| Crystal | Case | Method | Remark | Result |
|---|---|---|---|---|
| amorphous oxide with a metal composition of In:Ga:Zn = 2:3:1 | mean spectrum of 8 random O atoms, pristine structure from quench run 2, 1 eV line broadening, absolute energy scale set by the measured peak of ZnO | LAK with a full core hole on r2SCAN geometries | such values missed their lab check; a learned potential made the glass | onset of the O K-edge absorption (where the cross-section reaches 0.25 Mb) 532.04 eV; centroid of the O K-edge absorption (over 528 to 548 eV) 538.50 eV; peak energy of the O K-edge absorption (1st of 2 peaks) 534.0 eV; peak energy of the O K-edge absorption (2nd of 2 peaks) 537.6 eV |
| Ge/Si(001)-2×1 with its top layer made of Ge and nothing else adsorbed | reaction SnH2* → SnH* + H* (decomposition of an adsorbed fragment; the group's H moves to a surface Ge atom that is two bonds from its site) bridging the two atoms of one dimer (Ge and Ge), 2.36 nm² supercell | HSE06-D3(BJ)//r2SCAN+rVV10 | r2SCAN+rVV10 missed its lab check on barriers | activation barrier 0.58 eV; reverse barrier 1.04 eV |